Computed values

Compound  Space group  Case  Method  Remark  Result
IrPt2  P-3m1  Fe substituting for Ir, 1 in 9  LDA  -  density of states within about 0.4 eV of the Fermi level 1.355 states/eV per atom; spin polarisation near the Fermi level 1.68 %; net spin moment of the cell 4.075 μB; largest spin moment on one atom 2.867 μB
Hf2NbC3  P-3m1, trigonal  Zr replacing Nb, 1/4 substitution  BEEF-vdW  -  density of states within about 0.4 eV of the Fermi level 0.231 states/eV per atom
Mg3Ru3Ga2B  P31m  Pb substituting for Mg, 1 in 9  r²SCAN  -  density of states within about 0.4 eV of the Fermi level 0.375 states/eV per atom
TaZrS4  P2/m, monoclinic  neutral interstitial Ta, simulation box of 24 atoms  rVV10  -  density of states within about 0.4 eV of the Fermi level 0.519 states/eV per atom
Ag2Cu3  P42/m, tetragonal  neutral Cu vacancy (next to 4 Ag and 8 Cu), simulation box of 30 atoms  vdW-DF2  -  density of states within about 0.4 eV of the Fermi level 0.278 states/eV per atom
La6BiO12  R-3  -  LDA  -  density of states within about 0.4 eV of the Fermi level 0.796 states/eV per atom
LaYNi4Ga2  P-6m2, hexagonal  Cu replacing Ni (next to 3 Ga, 1 La, 3 Ni and 3 Y), 1/16 substitution  LDA  -  density of states within about 0.4 eV of the Fermi level 0.656 states/eV per atom
MoPd2  I4/mmm, tetragonal  Cu replacing Pd, 1/18 substitution  r²SCAN  -  density of states within about 0.4 eV of the Fermi level 0.705 states/eV per atom
Hf2TaSe4Te2  P3m1, trigonal  -  HSE06+D3(BJ)  -  density of states within about 0.4 eV of the Fermi level 0.262 states/eV per atom
RbCuF3  P4/mbm  neutral Rb interstitial, 30-atom cell  r2SCAN+D4+SOC  -  density of states within about 0.4 eV of the Fermi level 0.310 states/eV per atom
Sc2TeSe  R3m, rhombohedral  I replacing Te, 1/7 substitution  HSE  -  density of states within about 0.4 eV of the Fermi level 0.444 states/eV per atom
MoRu4Al3  I4/mmm  neutral Mo vacancy, 32-atom cell  r²SCAN  doubtful  density of states within about 0.4 eV of the Fermi level 0.614 states/eV per atom